First-principles data

* HfZr2VO8 in Amm2: WC density of states within about 0.4 eV of the Fermi level 0.177 states/eV per atom, spin polarisation near the Fermi level 99.82 %, largest spin moment on one atom 1.009 μB
* ErCsSe4 in P4/nbm: DFT-PBEsol (remark: not the ground state) density of states within about 0.4 eV of the Fermi level 0.892 states/eV per atom, spin polarisation near the Fermi level -79.54 %, largest spin moment on one atom 2.640 μB